First-principles data

Crystal, Space group, System, Theory, Net moment [μB/atom]
CaCu3Si4O12, Im-3, -, r2SCAN+rVV10, 0.1
Mn2CuCoSe4, P-42m, -, r2SCAN, 1.2
RuCo3, P-6m2, "(11-20) surface, 5.1 Å film", HISS, 1.9
CrPt5, -, "(010) film, about 12 Å thick, with Au for the outermost Pt", HSE06, 0.6